Computed values

| Formula | Space group | Method | Distance to the next valence band [eV] |
|---|---|---|---|
| ZrBaTeO6 | P-31c | r2SCAN meta-GGA | 0.04 |
| C10H2Cl4F3NO2 | P-1 | r2SCAN+rVV10 | 0.00 |
| ThCuKSe3 | Cmcm | r2SCAN+rVV10 | 0.05 |
| C8H9IO2 | Cmc2_1 | r2SCAN+rVV10 | 0.12 |
| CuBSeS | I2_12_12_1 | r2SCAN meta-GGA | 0.09 |
| BaLiSF | P4/nmm | r2SCAN meta-GGA | 0.00 |
| CH8N10 | P-1 | r2SCAN+rVV10 | 0.02 |
| LiGeTaO5 | C2/c | r2SCAN meta-GGA | 0.22 |